Q: What does r²SCAN give for an ilmenite-type magnesium metagermanate(10-11) slab [R-3, #148] (terminated by O over Ge)?
A: The surface energy γ is 1.61 J/m².